Computed values

r2SCAN predicts that RbPuP2S7 (P21/c) has a net magnetic moment of 0.45 μB/atom. r2SCAN gives Ta3Rh2Ir intermetallic (P4/mmm) a reflectance (450 nm) of 56 %, a reflectance (550 nm) of 55 %, a reflectance (633 nm) of 49 % and a reflectance (650 nm) of 48 %. r2SCAN predicts that VPd4Au3 intermetallic (I4/mmm) has an elastic constant (C11) of 210 GPa, an elastic constant (C12) of 138 GPa, an elastic constant (C13) of 150 GPa, an elastic constant (C33) of 215 GPa, an elastic constant (C44) of 70.3 GPa and an elastic constant (C66) of 64.0 GPa. r2SCAN predicts that YCu2Sn2 intermetallic (P21/m) has a unscreened plasma energy of free electrons of 4.75 eV, a least unscreened plasma energy over polarisations of 4.16 eV, a lowest plasmon of 13.47 eV, a plasmonic quality −ε1/ε2 at 633 nm of 0.03, a sunlight absorbed by an opaque piece of 40 % and a daylight through a 10 nm film of 22 %. r2SCAN+rVV10 predicts that ordered Ba0.5Ca2.5As2 (C2/m) has a field gradient Vzz (Ba) of 14.7 ×10²¹ V/m², a field gradient's asymmetry (Ba) of 0.34, a quadrupole coupling size (Ba) of 83.6 MHz and a highest NQR line (Ba) of 42.6 MHz. r2SCAN predicts that Sr2Pd6Sn intermetallic (C2/m) has a calculated band gap with spin-orbit coupling of 0.00 eV. r2SCAN predicts that BaPdF5 (P-1) has an electron mass (at 2° from [101]) of 1.4 m_e and an electron mass (at 14° from the normal to the ac plane) of 12 m_e. r2SCAN gives the barium lanthanum sulfide BaLa5S8 (I-4) an elastic constant (C11) of 119 GPa, an elastic constant (C12) of 46.5 GPa, an elastic constant (C13) of 43.8 GPa, an elastic constant (C33) of 122 GPa, an elastic constant (C44) of 29.7 GPa and an elastic constant (C66) of 22.0 GPa. r2SCAN+U gives NiNbO4 (C2/m) a nearest neighbours (Nb–O) of 1.80 Å and a nearest neighbours (Ni–O) of 1.85 Å. r2SCAN+rVV10 gives the barium iron sulfide Ba7Fe6S14 (C2/c) a mean Bader charge (Ba) of 1.51 e, a mean Bader charge (Fe) of 1.03 e and a mean Bader charge (S) of -1.19 e. r2SCAN+rVV10 predicts that the strontium silver lead bromide SrAg2PbBr6 (R-3) has a volume of 31.9 Å³/atom. r2SCAN+rVV10 gives the barium indium selenide Ba2In2Se5 (Pbca) an electron density of states mass of 0.28 m_e, an effective density of conduction states at 300 K of 3.8e+18 per cm³, a distance to the next conduction band of 0.32 eV, a hole mass of 0.99 m_e, a hole density of states mass of 1.2 m_e and an effective density of valence states at 300 K of 3.2e+19 per cm³. HSE06 predicts that the barium lutetium fluoride BaLu2F8 (C2/m) has a calculated band gap of 9.45 eV. r2SCAN+rVV10 gives GeSbTe2Y4 (P2/m) a mean Bader basin volume (Y) of 16.8 Å³, a mean Bader basin volume (Ge) of 36.5 Å³, a mean Bader basin volume (Sb) of 40.7 Å³ and a mean Bader basin volume (Te) of 41.4 Å³. r2SCAN gives CGeSbSc4 (Cmcm) a mean Bader basin volume (Sc) of 11.7 Å³, a mean Bader basin volume (Ge) of 36.9 Å³, a mean Bader basin volume (C) of 16.1 Å³ and a mean Bader basin volume (Sb) of 39.9 Å³. r2SCAN predicts that the yttrium iron germanide Y2Fe3Ge5 (Ibam) has a volume of 16.6 Å³/atom.